Calculated properties

HSE06 on r2SCAN geometries gives an O atom (bonded to 2 In and 1 Ga at 1.85 to 2.12 Å) in amorphous In-Ga-Zn-O (In:Ga:Zn = 3:1:1) (pristine structure from quench run 6) (remark: such values missed their lab check; a learned potential made the glass) a C_Q(¹⁷O) of 5.45 MHz.